LiCuPu2O2Se2 (space group P-4m2) / DFT-r2SCAN / electrons per atom (filled shells, O 2p): 4.7 / band centre from the valence band top (filled shells, O 2p): -4.96 eV / electrons per atom (filled shells, Se 4p): 4.8 / band centre from the valence band top (filled shells, Se 4p): -3.97 eV